We ran rev-vdW-DF2 on SiH₂Cl₂ on Si-precovered (13.7 nm⁻²), Si-terminated NbSi₂(101̄2) (A = 1.53 nm²) (remark: this method missed its lab check on clean surfaces; the layer has a lower arrangement that the search missed) and found that its surface binding energy of the adsorbate, Eb (negative if bound) is -0.44 eV.
We ran rev-vdW-DF2 on an ordered monolayer of the thiol C10H5F17S (R-SH → RS* + ½ H2, R = 1H,1H,2H,2H-perfluorodecyl) on bare tetragonal W2N(001), of the β-Mo2N type (3.64 molecules per nm², 2 per cell) and found that its number of gauche defects in the chains is 2 per cell, its number of adsorbate–surface bonds averaged over the molecules is 3 per molecule and its mean S_ads–W_surf bond length is 2.71 Å.
We ran HSE06 (partly with r²SCAN force constants) + T-matrix on Si_Hf in monoclinic HfO₂ (space group P2₁/c, No. 14) (in the q = -2 charge state) (remark: not checked against measurements; the defect's scattering is probably a little low; a charged defect's resonance can depend on the cell's size; the host's anharmonic force constants fit less well than usual) and found that its first (lowest) phonon-scattering resonance frequency, from phase shifts, whether sharp or broad is 4.4 THz.
We ran HSE06 (partly with r²SCAN force constants) + T-matrix and Boltzmann transport on Feᵢ in β-Si₃N₄ (defect conc. 1E20/cm³, zero charge, 2 unpaired e⁻) (remark: the same calculation in r2SCAN missed its lab check; leaves out scattering by the defect's spin or reorientation; this method makes the pure crystal's conductivity far too high) and found that its average defect scattering rate of 2 THz phonons from the force-constant difference alone is 0.18 ns⁻¹, its average defect scattering rate of 3 THz phonons from the force-constant difference alone is 2.7 ns⁻¹, its average defect scattering rate of 4 THz phonons from the force-constant difference alone is 6.9 ns⁻¹, its average defect scattering rate of 6 THz phonons from the force-constant difference alone is 59 ns⁻¹, its average defect scattering rate of 8 THz phonons from the force-constant difference alone is 110 ns⁻¹ and its average defect scattering rate of 12 THz phonons from the force-constant difference alone is 110 ns⁻¹.